First-principles data

According to HSE06 (partly with r2SCAN force constants) + T-matrix and Boltzmann transport, Y<sub>B</sub> in zincblende boron monophosphide (charge state 0, optimized geometry with off-center Y, 1E20 defects/cc) (remark: the same calculation in r2SCAN missed its lab check; may not be converged in the phonon mesh; from a small supercell, whose images affect the defect strongly) has a LTC at room temperature with the defect modelled solely by its mass difference ΔM of 168 W/(m K) and a lattice thermal conductivity at room temperature with defect scattering from force-constant changes only of 160 W/(m K).
At the ωB97M(2)//PBE0-D3(BJ) level, the gas-phase reaction Al(N(CH3)2)Br2 → Al(CH3NCH2)Br2 + H (remark: not checked against measurements) shows a reaction enthalpy at 298 K of 387.3 kJ mol⁻¹.
At the r2SCAN+rVV10 on rescaled rev-vdW-DF2 geometries level, Hf substituting for one Al atom in the top layer of Al/Sc-terminated Al<sub>3</sub>Sc(111) (remark: the same calculation in rev-vdW-DF2 missed its lab check on pure metals) shows a substitution energy of Hf for Al relative to bulk Hf and bulk Al of 1.15 eV and an E<sub>seg</sub> (vs. equivalent site 4.9 Å deep, negative when this site is preferred) of -0.13 eV.
According to transition-state theory on ωB97M-V//r2SCAN+rVV10, the reaction O-H* + Ta(NMe2)5 → O-Ta(NMe2)4* + HNMe2 (Ta(NMe2)5 = pentakis(dimethylamido)tantalum) on amorphous HfO<sub>2</sub> surface with an OH density of 6.7 nm⁻² (in-plane cell area 1.19 nm², pressure of the gas 10 Pa) (remark: not checked against measurements; a lower, reacted state exists; an upper limit; one patch of a glass that a learned potential made) has an Arrhenius activation energy for product desorption into the gas phase at 250 °C of 0.74 eV and a log10(k<sub>des</sub>/s⁻¹) of the gaseous product at 250 °C of 11.4.
According to transition-state theory on r2SCAN+rVV10, the reaction Si-N + H2O → Si-OH + H-N of one molecule with one Si-N bond in amorphous SiOCN with 11% H (modelled as Si40O40N18C10H14) (at one 1.73 Å bond picked for a low transition state, with the attacked Si bonded to 2 O, 1 N and 1 C, and the leaving N to 3 Si at angles of 107° and 135° to the bond) (remark: not checked against measurements; the glass is a bond-switching model; rough, as the saddle's unstable mode wasn't resolved; the attacked bond doesn't fully break; no tunnelling or back reaction) has a log10(A/s⁻¹) at 900 °C (ZPE term included in A) of 11.0.
At the HSE06+rVV10 on r2SCAN+rVV10 geometries level, one Ga atom on free-standing monolayer h-BN with a six-atom hole (one ring) (where it lands, in a periodic sheet of 66 atoms) shows a highest occupied molecular orbital (HOMO) energy with respect to the vacuum on the atom's side of the sheet of -5.79 eV and an E<sub>LUMO</sub> − E<sub>vac</sub> (atom side) of -4.03 eV.
At the ωB97M-V//ωB97X-D3(BJ) level, the gas-phase dissociation AlH2(iBu)⁺ → AlH2⁺ + iBu (remark: not checked against measurements) shows a dissociation energy (T = 0 K) of 1.72 eV.
According to HSE06, wurtzite Al<sub>0.75</sub>Sc<sub>0.25</sub>N containing 12.5 at.% lanthanum relative to total cations (stress-free, Al<sub>30</sub>Sc<sub>12</sub>La<sub>6</sub>N<sub>48</sub> SQS supercell, one configuration) has a stiffened longitudinal acoustic velocity along c of 7.96 km/s.
At the binary-encounter-Bethe (BEB) theory on Hartree-Fock orbitals with an ωB97M-V threshold level, gaseous HfFCl3 (name: trichlorofluorohafnium) (remark: not checked against measurements; Hartree-Fock's electronic state may differ from DFT's) shows a peak electron-impact total ionization cross section (TICS) of 12.8 Å² and an energy of the electron-impact ionisation cross-section maximum of 78 eV.
At the r2SCAN+rVV10 level, P21/c HfO<sub>2</sub> with 6.25% of the cations replaced by Mg, charge-balanced by O vacancies at 3.12% site concentration (0% biaxial strain relative to the polar phase's (001) plane, lowest-energy orientation for this phase, one Hf<sub>30</sub>Mg<sub>2</sub>O<sub>62</sub> SQS cell) shows an average Bader charge per Mg atom of 1.77 e, an average Bader charge per Hf atom of 2.71 e and an average Bader charge per O atom of -1.37 e.
At the PBEsol level, the band of the Al-O stretch of OH bonded to Al (mixed with the bend of OH bonded to Al; the 3rd highest in wavenumber of 3 such; one mode per cell) on a-Al<sub>2</sub>O<sub>3</sub> (7.2 OH/nm²) (slab model with a cell area of 1.1 nm²) (remark: one small patch, and a learned potential made the glass) shows a mean bond length ⟨r⟩ of the stretching bonds of 1.814 angstrom.
At the LAK + Landauer transport level, the Σ39 (752)[-111] symmetric tilt grain boundary in CsCl-type RuAl (remark: the same calculation in r2SCAN missed its lab check on pure metals' clean boundaries) shows a RA of 1.06 fΩ m², an electron reflection coefficient R (mean) of 59.0 % and an area-normalized Landauer conductance of 0.5581 ×10¹⁵ S/m².
At the r²SCAN level, polar orthorhombic (Pca21) ZrO<sub>2</sub> with Ca on 3.12% of the cation sites and compensating vacancies on 1.56% of the O sites ((111)-oriented film at +2% epitaxial strain, biaxial, one Zr<sub>31</sub>CaO<sub>63</sub> special quasirandom structure, uniform switching through the Pbcm phase, oxygen ions passing through the cation planes) (remark: not checked against measurements) shows a switching barrier E<sub>b</sub> of 151.0 meV per formula unit, an energy of the switched state referenced to the as-built state, dopants staying on the same sites of -1.7 meV per formula unit and a ferroelectric polarization P<sub>s</sub> along c, half of the total reversal 2P_s of 71.2 μC cm⁻².
According to rev-vdW-DF2//r2SCAN+rVV10, the reaction NiI2* → Ni vacancy + NiI2(g) at a top Ni atom (originally bonded to 5 Cl) on NiCl2(10-14) (1.44 nm² cell) (remark: not checked against measurements) has an E<sub>des</sub> of the etch product of 2.71 eV.
According to PBEsol, tetratin triphosphide [R-3m] (crystal structure from r2SCAN) has a ρλ along the a axis at constant λ of 16.2 ×10⁻¹⁶ Ω m², a ρλ along the c axis at constant λ of 29.6 ×10⁻¹⁶ Ω m² and a resistivity × mean free path (constant MFP, based on direction-averaged conductivity) of 19.1 ×10⁻¹⁶ Ω m².
According to PBEsol, polar orthorhombic (Pca21) Hf<sub>0.5</sub>Zr<sub>0.5</sub>O<sub>2</sub> with Lu on 6.25% of the cation sites and compensating vacancies on 1.56% of the O sites (mechanically free, single Hf<sub>15</sub>Zr<sub>15</sub>Lu<sub>2</sub>O<sub>63</sub> SQS, monodomain, long axis as 1, polarization as 3, sign of P taken from the fluorite reference) (remark: not checked against measurements) has a C<sub>44</sub> of 81 GPa, a C<sub>55</sub> of 79 GPa and a C<sub>66</sub> of 114 GPa.